When a shorted capacitor of wurtzite AlN (0001) between O-ended RuO2(100) electrodes (8 cation planes thick, rutile RuO2 strained to fit the film, single domain) is calculated with TASK on r²SCAN+rVV10 geometries (remark: the same calculation in HSE06 missed its lab check; an electrode reconstructed; an interface reacted), the conduction-band offset from the electrode Fermi level (P away from the interface) is 4.72 eV, the conduction-band offset from the electrode Fermi level (P toward the interface) is 3.07 eV, the hole injection barrier at the electrode from which the polarization points away is 1.25 eV and the Schottky barrier for holes Φ_Bp (P toward the contact) is 2.90 eV.
We ran r²SCAN+rVV10 on the VN(111)/Pca2_1-ZrO2(111)/VN(111) junction in short circuit with V termination of both electrodes (6 cation layers, rock-salt VN strained to match the film, abrupt interfaces, single domain, polarization referenced to cubic fluorite) (remark: the same calculation in HSE06 missed its lab check; the electrode is strained by up to 6.5%; an electrode reconstructed; the film became distorted at an interface) and found that its conduction-band offset from the electrode Fermi level (P away from the interface) is 0.71 eV, its conduction-band offset from the electrode Fermi level (P toward the interface) is 1.02 eV, its hole injection barrier at the electrode from which the polarization points away is 3.66 eV and its Schottky barrier for holes Φ_Bp (P toward the contact) is 3.35 eV.